Calculations on Zn2Cd2MgTe5 [Imm2] with DFT-r2SCAN yield a volume of 32.2 A^3/atom. Calculations on Cd2Mg3S2Te3 [R3m] with PET-OMAD-S+D3(BJ) (machine-learned potential) (remark: without LO-TO splitting) yield a highest phonon wavenumber at q = 0 (without LO–TO splitting) of 307 cm^-1. Calculations on AlLiCs2Cl6 [Fm-3m] (+2.25% (111) biaxial strain, out-of-plane dimension fixed) with vdW-DF-cx (remark: without LO-TO splitting) yield a highest phonon wavenumber at q = 0 (without LO–TO splitting) of 339 cm^-1. With TM, we obtain for HfFeIrAl [F-43m] a calculated smallest valence-to-conduction band gap at the same k-point of 0.437 eV.